Simulation summary

ordered Si2.5Ge1.5C (space group Cm, monoclinic) / SOGGA / calculated E_gap 0.0 eV
Al3InBAs5 (space group Cm, monoclinic) / GW (G₀W₀@HSE06) / calculated E_gap 1.6 eV
Zn3Mg3Se2Te4 (space group P3m1, trigonal) / HSE12s / calculated E_gap 2.4 eV
Mg7PbS6Se2 (space group P3m1, trigonal) / DFT-HSE06 / calculated E_gap 2.2 eV